Simulation summary

We ran r2SCAN meta-GGA on an Al3Ru(110) slab (Pm-3m, no. 221) and found that its WF is 4.38 eV.

We ran HSE06 hybrid DFT on Al3CdLiP4 (P-4m2, no. 115) and found that its computed band gap Eg is 1.80 eV.

When Cu2HfTe3 (C2/m, no. 12) is calculated with r2SCAN+rVV10, the G-modulus is 28 GPa and the E is 72 GPa.

When an OsRe2(10-10) slab (P63/mmc, no. 194) is calculated with r2SCAN+rVV10, the E_surf is 3.51 J/m^2.

We ran r2SCAN meta-GGA on NaSbZr (P4/nmm, no. 129) and found that its maximum magnetic moment on an individual atom is 0.41 μB, its saturation magnetic polarisation Js is 0.00 T, its abs((N_↑ − N_↓)/(N_↑ + N_↓)) at EF is 0.00 % and its energy gain of the FM state over the most stable alternative spin configuration is -15 meV per magnetic atom.

We ran r2SCAN+rVV10 on In2KSe3TeTl (C2, no. 5) (temperature: 300) and found that its r2SCAN BTE lattice thermal conductivity along c at 300 K is 0.49 W/(m K).

We ran r2SCAN+rVV10 on Na2O3Se (P21/c, no. 14) and found that its B0 is 41 GPa.

When Mg5Sn3(CN2)2N6 (R-3m) is calculated with DFT (PBEsol), the E_form is -0.49 eV/atom.

When Ge2Ni10O16Sb (R-3m, no. 166) (double counting: following, bands: r2scan, kelvin: 600, wavelength: 5000) is calculated with r2SCAN+DMFT at 600 K with no U on the anions, the energy gap of the paramagnetic phase in the DMFT optical-response calculation is 0.0 eV, the 5000 nm optical reflectivity within DMFT is 89 %, the α_DMFT(λ = 5000 nm) is 19.1 per μm, the ratio of DMFT to DFT optical spectral weight up to 0.5 eV is 20 %, the solar absorptance αs of a planar surface (DMFT) is 86 % and the daylight transmittance of a 10 nm film of the metal from dynamical mean-field theory is 95 %.

When CuS3TmZn (P-1, no. 2) is calculated with r2SCAN+rVV10, the G-modulus is 30 GPa and the E is 77 GPa.

When Ru5Si3 (P4/mmm, no. 123) is calculated with r2SCAN meta-GGA, the magnetization M is 0.00 μB per atom.

We ran r2SCAN meta-GGA on Al3FGe3O12Tl4 (P-43n, no. 218) and found that its magnetization M is 0.00 μB per atom.

When ordered NaInBiSb2.5As0.5 (Pm, no. 6) is calculated with HSE06 hybrid DFT, the computed minimum direct energy gap is 0.59 eV.

We ran r2SCAN meta-GGA on B18Li7Si2 (Amm2, no. 38) and found that its magnetization M is 0.00 μB per atom.

We ran r2SCAN+U on O6Sr3W (P43, no. 78) and found that its magnetization M is 0.00 μB per atom.

We ran r2SCAN meta-GGA on a Fe3Sn(110) slab (Pm-3m, no. 221) and found that its E_surf is 1.60 J/m^2.

We ran HSE06 hybrid DFT on Cs5F29OOsTa4 (P1, no. 1) and found that its computed band gap Eg is 2.45 eV.

When AlAs2Ge2LiSi5 (P3m1, no. 156) is calculated with r2SCAN meta-GGA, the cell volume per atom is 21.3 Å3/atom.

When Cl6MnNi2 (P-3m1, no. 164) (temperature: 300) is calculated with Boltzmann equation in r2SCAN+U+rVV10 (remark: without scattering by spins), the average lattice thermal conductivity at 300 K (dispersion-corrected r2SCAN+U) is 6.8 W/(m K), the κ_lat along the lowest-conductivity axis (T = 300 K, BTE, r²SCAN+U) is 0.79 W/(m K) and the lattice thermal conductivity anisotropy κ_max/κ_min at 300 K (r2SCAN+U, BTE) is 12.52.

We ran DFT (PBEsol) on TaGaAl2 (I4/mmm) and found that its mass density is 8.14 g/cc, its signed distance to the hull of all other phases (positive above) is -17 meV/atom and its Fermi-level density of states is 0.15 per eV per atom.

When N3Sc3Zr (Cm, no. 8) is calculated with r2SCAN meta-GGA, the mass density is 4.74 g/cc, the signed distance to the hull of all other phases (positive above) is 33 meV/atom and the Fermi-level density of states is 0.33 per eV per atom.

When Li5Pd4Pt (R-3m, no. 166) is calculated with r2SCAN meta-GGA, the cell volume per atom is 13.7 Å3/atom.

We ran r2SCAN meta-GGA on Ba2KO7Sb2 (I4/mmm, no. 139) and found that its E_form is -2.14 eV/atom.

We ran r2SCAN meta-GGA on B8Sc3Ti (P6/mmm, no. 191) and found that its E_form is -0.95 eV/atom.